First-principles data

Formula & Symmetry & System & Theory & Remark & γ_surf [J m⁻²] \\
\hline
TiCo(100) surface & Pnma, no. 62 & thickness t = 13.0 Å & r2SCAN & - & 2.47 \\
germanium disulfide(010) surface & Fdd2, no. 43 & thickness t = 15.0 Å & vdW-DF3-opt2 & doubtful: it includes the strain energy of another functional's geometry & 0.33 \\
Sr2CoTcO6 & I4/m & (100) surface, 8.2 Å film & r2SCAN & not the ground state & 1.01 \\
MgTi3O6 & R-3 & (11-20) surface, 5.2 Å film & r²SCAN+rVV10 & - & 1.58 \\
AcZnAsO(101) surface & P4/nmm, no. 129 & thickness t = 7.6 Å & HSE06 & - & 0.76 \\
Pb2SeTe(11-20) surface & R3m, no. 160 & thickness t = 8.7 Å & HSEsol & doubtful: it includes the strain energy of another functional's geometry & 0.31 \\
NiAs-type IrSb(11-20) surface & - & thickness t = 10.0 Å & PET-MAD-S 1.6 (machine-learned potential) & - & 1.26 \\
tetragonal barium tungstate(001) surface & - & thickness t = 6.3 Å & MACE-MPA-0 (machine-learned potential) & - & 0.39 \\
MnAu4Ag(101) surface & P4/mmm, no. 123 & thickness t = 6.3 Å & BEEF-vdW & not the ground state; doubtful: it includes the strain energy of another functional's geometry & 1.04 \\
Sr4S3(10-11) surface & R-3m, no. 166 & thickness t = 7.3 Å & r2SCAN & - & 0.87 \\
Mg2CdZnSe4 & Cm & (010) surface, 10.4 Å film & HSE06 & - & 0.36 \\
HfPd4Zn5(110) surface & P4/mmm, no. 123 & thickness t = 8.7 Å & LDA & doubtful: it includes the strain energy of another functional's geometry & 1.88 \\
MgZn2Te3(010) surface & Cc, no. 9 & thickness t = 6.6 Å & r2SCAN & - & 0.37 \\
HfTiNi2Si2(100) surface & Pmn21, no. 31 & thickness t = 7.4 Å & TM & doubtful: it includes the strain energy of another functional's geometry & 2.99 \\
Sr4Mg5La(101) surface & P4/mmm, no. 123 & thickness t = 12.0 Å & r²SCAN+SOC & doubtful: it includes the strain energy of another functional's geometry & 0.69 \\
Zr4CoNi(100) surface & I422, no. 97 & thickness t = 12.7 Å & SevenNet-0 (machine-learned potential) & - & 2.06 \\
Hf2AsP(11-20) surface & R3m, no. 160 & thickness t = 9.1 Å & r2SCAN & - & 1.84 \\
Sc2Hf2N3(110) surface & C2/m, no. 12 & thickness t = 9.1 Å & MACE-MPA-0 (machine-learned potential) & - & 2.05 \\
BaCaAs2(11-20) surface & P-6m2, no. 187 & thickness t = 9.4 Å & r2SCAN & - & 0.80 \\
Ta2RuPt & I4/mmm & (100) surface, 4.0 Å film & r²SCAN+D3(BJ)-ATM+SOC & - & 3.01 \\
Ti3Pd7(100) surface & C2/m, no. 12 & thickness t = 13.7 Å & PBEsol & - & 2.11 \\
ScZnIn2 & Cmcm & (001) surface, 7.4 Å film & PET-OMat-S (machine-learned potential) & - & 0.65 \\
Pd3Sn(100) surface & I4/mmm, no. 139 & thickness t = 6.1 Å & SOGGA & doubtful: it includes the strain energy of another functional's geometry & 1.67 \\
Nb5In & P4/mmm & (101) surface, 9.6 Å film & HSE06 & doubtful: it includes the strain energy of another functional's geometry & 2.23 \\